{"formula": "strontium zinc platinum oxide (Sr₂ZnPtO₆)", "sg": "No. 148", "xc": "r2SCAN", "Vzz(Sr) [×10²¹ V/m²]": 2.52, "electric field gradient asymmetry η at the strontium nucleus": 0.00, "magnitude of e²qQ/h at the Sr site [MHz]": 18.6, "max. NQR freq. (Sr) [MHz]": 3.09, "Vzz(Zn) [×10²¹ V/m²]": 0.49, "electric field gradient asymmetry η at the zinc nucleus": 0.00}
{"formula": "intermetallic Ni₈Rh₂Zn", "sg": "No. 12", "xc": "r2SCAN", "slope of ln(magnetic moment) vs. ln(volume)": 1.22, "bulk modulus of elasticity [GPa]": 210}
{"formula": "La5GeS5", "sg": "C2/m", "xc": "r²SCAN+rVV10", "interband contribution to ε2 at 0.5 eV": 1.6, "interband contribution to ε2 at 0.75 eV": 2.9, "interband contribution to ε2 at 1 eV": 2.7, "interband contribution to ε2 at 1.25 eV": 4.0, "interband contribution to ε2 at 1.5 eV": 4.6, "interband contribution to ε2 at 2 eV": 3.6}
{"formula": "CdBrF", "sg": "No. 11", "xc": "r²SCAN+rVV10 shifted to the HSE06 gap", "E_onset (direct absorption, α = 1/μm) [eV]": 3.95, "computed absorption onset relative to the band gap [eV]": 0.18, "E_onset (direct absorption, α = 10/μm) [eV]": 5.22, "direct absorption coefficient at 589 nm [per μm]": 0.00, "ideal solar cell efficiency for a 0.5 μm thick absorber with direct absorption only [%]": 0.2}